Calculated properties

Calculations on Rb3Ca2NpO6 (C2/m) with r2SCAN shifted to the HSE06 gap yield a refractive index at 589 nm approximately along c* of 1.80, a refractive index at 589 nm in a direction 6° from the a axis of 1.84 and a b-axis refractive index at 589 nm of 1.86.